r2SCAN predicts that RhPrS₃ in Cmcm has a bulk modulus B of 110 GPa.
r2SCAN+rVV10 predicts that Zn₄SeS₃ in P3m1 has a formation energy per atom of -0.93 eV per atom.
the study of adsorption in BEEF-vdW (on RPBE's structures) gives an Al₂Mn₂Ge(001) slab in P4/nmm (slab: large) a BEEF-vdW error estimate for E_ads(H) of 0.15 eV, a BEEF-vdW error estimate for E_ads(S) of 0.15 eV and a BEEF-vdW ensemble standard deviation of E_ads(H) − E_ads(S) of 0.15 eV.
HSE06 predicts that CsMgHfF7 in Cmcm has a calculated VBM–CBM gap of 9.04 eV.